{"compound": "rhombohedral Pb3Sn2S2Se3", "space_group": "R3m, No. 160", "system": "ε_biax = -1.5% in the (11-20) plane, all other strains zero", "method": "HISS+SOC", "energy difference ΔE with respect to the unstrained lattice [meV atom⁻¹]": 7.576, "half-trace of the in-plane stress tensor (compression negative) [GPa]": -0.182}
{"compound": "rhombohedral Ru2Pt3", "space_group": "R-3m, No. 166", "system": "ε_biax = +2.4% in the (0001) plane, all other strains zero", "method": "PET-OMat-S (machine-learned potential)", "energy difference ΔE with respect to the unstrained lattice [meV atom⁻¹]": 31.08, "half-trace of the in-plane stress tensor (compression negative) [GPa]": 13.05}
{"compound": "orthorhombic Au3In", "space_group": "Pmmn, No. 59", "system": "ε_[001] = -3%, uniaxial", "method": "TM", "remark": "doubtful", "energy difference ΔE with respect to the unstrained lattice [meV atom⁻¹]": 3.900}
{"compound": "trigonal Cs3F2Br", "space_group": "P-3m1, No. 164", "system": "under biaxial strain of -3% in the (10-10) plane", "method": "r2SCAN", "energy difference ΔE with respect to the unstrained lattice [meV atom⁻¹]": 5.248, "half-trace of the in-plane stress tensor (compression negative) [GPa]": -0.872}
{"compound": "In2Al2P3As", "space_group": "R3m", "system": "+2% uniaxial strain along [0001], other dimensions held", "method": "PBEsol", "energy difference ΔE with respect to the unstrained lattice [meV atom⁻¹]": 3.982, "tension-positive uniaxial stress [GPa]": 2.696}
{"compound": "monoclinic Ca2Ti2SnSiO10", "space_group": "C2, No. 5", "system": "under biaxial strain of +1.5% in the (010) plane", "method": "r2SCAN", "energy difference ΔE with respect to the unstrained lattice [meV atom⁻¹]": 3.360, "half-trace of the in-plane stress tensor (compression negative) [GPa]": 2.832}
{"compound": "monoclinic CsRb2NbSe3Te", "space_group": "Cm, No. 8", "system": "ε_[010] = +3%, uniaxial", "method": "AM05", "energy difference ΔE with respect to the unstrained lattice [meV atom⁻¹]": 1.170, "tension-positive uniaxial stress [GPa]": 0.305}
{"compound": "ScInZnSe3", "space_group": "Cmcm", "system": "+2% biaxial strain in the (010) plane", "method": "PET-OMAD-S (machine-learned potential)", "energy difference ΔE with respect to the unstrained lattice [meV atom⁻¹]": 4.712, "half-trace of the in-plane stress tensor (compression negative) [GPa]": 1.580}
{"compound": "tetragonal In2GaP2As", "space_group": "I-4m2, No. 119", "system": "under biaxial strain of +1.5% in the (001) plane", "method": "PET-MAD-S 1.6+D3(BJ) (machine-learned potential)", "energy difference ΔE with respect to the unstrained lattice [meV atom⁻¹]": 3.106, "half-trace of the in-plane stress tensor (compression negative) [GPa]": 1.345}
{"compound": "monoclinic bismuth triselenide", "space_group": "P21/m, No. 11", "system": "under biaxial strain of -1.5% in the (100) plane", "method": "r2SCAN", "energy difference ΔE with respect to the unstrained lattice [meV atom⁻¹]": 2.874, "half-trace of the in-plane stress tensor (compression negative) [GPa]": -0.969}
{"compound": "orthorhombic germanium monoselenide", "system": "ε_biax = -1.5% in the (001) plane, all other strains zero", "method": "rVV10", "energy difference ΔE with respect to the unstrained lattice [meV atom⁻¹]": 2.639, "half-trace of the in-plane stress tensor (compression negative) [GPa]": -1.181}
{"compound": "tetragonal Cs2ZrBr5I", "space_group": "I4mm, No. 107", "system": "under biaxial strain of -1.6% in the (100) plane", "method": "r2SCAN", "energy difference ΔE with respect to the unstrained lattice [meV atom⁻¹]": 1.390, "half-trace of the in-plane stress tensor (compression negative) [GPa]": -0.369}
{"compound": "triclinic HgGaAlS3Se", "space_group": "P1, No. 1", "system": "under biaxial strain of -3% in the (010) plane", "method": "PBEsol", "energy difference ΔE with respect to the unstrained lattice [meV atom⁻¹]": 10.34, "half-trace of the in-plane stress tensor (compression negative) [GPa]": -2.467}
{"compound": "chalcopyrite cadmium germanium phosphide", "space_group": "I-42d, No. 122", "system": "under biaxial strain of -0.5% in the (001) plane", "method": "PET-OMat-S (machine-learned potential)", "energy difference ΔE with respect to the unstrained lattice [meV atom⁻¹]": 0.304, "half-trace of the in-plane stress tensor (compression negative) [GPa]": -0.444}
{"compound": "rhombohedral InScAl3N5", "space_group": "R3m, No. 160", "system": "ε_[0001] = -2.4%, uniaxial", "method": "PBEsol", "energy difference ΔE with respect to the unstrained lattice [meV atom⁻¹]": 6.877, "tension-positive uniaxial stress [GPa]": -7.452}
{"compound": "tetragonal BeMgCd2Te4", "space_group": "P-42m, No. 111", "system": "under biaxial strain of +0.8% in the (001) plane", "method": "PBEsol", "energy difference ΔE with respect to the unstrained lattice [meV atom⁻¹]": 0.590, "half-trace of the in-plane stress tensor (compression negative) [GPa]": 0.385}